Computed values

Q: What does LDA give for nickel vanadium phosphide (NiVP₂) (P6₃/mmc)?
A: The theoretical band gap Eg is 0.00 eV.

Task: estimate the AM05 result for CaLi₂Zn₂ intermetallic (I4/mmm).
Answer: theoretical band gap Eg 0.00 eV

Task: estimate the GGA-PBEsol result for hexagonal gadolinium sesquioxide (P3̄m1) (+3.38% shear strain between [1-100] and [0001]).
Answer: mean nearest-neighbour (NN) spacing 2.291 angstrom, d_min(Gd–first shell) 2.226 angstrom and distance from Gd to its farthest first-shell neighbor 2.640 angstrom

Q: What does r²SCAN give for calcium cadmium aluminum oxide (CaCdAl₈O₁₄) (C2) (+1.5% uniaxial strain along [010], other dimensions held) (remark: without LO-TO splitting)?
A: The highest Γ-point phonon frequency is 915 1/cm.